DFT results

* Si2CGe (Cm, monoclinic): rVV10 calculated bandgap energy 0.00 eV
* GaVC2 (P3m1, trigonal): LDA calculated bandgap energy 0.38 eV